Simulation summary

DFT-PBEsol run on Hf2MnCo3 (No. 166), neutral Co vacancy (V_Co), 24-atom simulation cell finished: mean density of states in a window of roughly ±0.4 eV centred on EF = 1.121 states/eV per atom, near-EF spin polarization = 0.08 %, net μ_spin per cell = 10.77 μB, maximum local spin moment = 1.970 μB
DFT-PBEsol run on Y5Ge3O (P63/mcm), N substituting for O, 1 in 4 finished: mean density of states in a window of roughly ±0.4 eV centred on EF = 0.364 states/eV per atom
DFT-r2SCAN run on PbMn2O6 (No. 162) (remark: not the ground state) finished: mean density of states in a window of roughly ±0.4 eV centred on EF = 0.058 states/eV per atom, near-EF spin polarization = 87.42 %, maximum local spin moment = 2.782 μB
r²SCAN+D3(BJ) run on Ti2AgCuAl2 (Amm2) finished: mean density of states in a window of roughly ±0.4 eV centred on EF = 0.510 states/eV per atom, near-EF spin polarization = -1.49 %, maximum local spin moment = 1.258 μB
DFT-PBEsol run on Mn2Rh3Ge (No. 164) finished: mean density of states in a window of roughly ±0.4 eV centred on EF = 0.418 states/eV per atom, near-EF spin polarization = 37.78 %, maximum local spin moment = 3.655 μB
DFT-r2SCAN run on TiTaAl4 (No. 119), neutral Al vacancy (V_Al) (next to 8 Al and 4 Ta), 24-atom simulation cell finished: mean density of states in a window of roughly ±0.4 eV centred on EF = 0.445 states/eV per atom
DFT-r2SCAN run on MnCo2PtNi4 (P-4m2) finished: mean density of states in a window of roughly ±0.4 eV centred on EF = 0.897 states/eV per atom, near-EF spin polarization = -61.76 %, maximum local spin moment = 3.491 μB
SOGGA run on TiNb5Al2C4 (No. 156), Sn substitutional on Nb (Sn_Nb) (site 2 of 5), 1/20 substitution finished: mean density of states in a window of roughly ±0.4 eV centred on EF = 0.351 states/eV per atom